First-principles data

TaIr2Ge2 (space group Pnnm), (031) surface, ending in Ir2Ge over Ta by r2SCAN → change in distance of the outermost Ge atoms from the slab midplane on relaxation 0.10 Å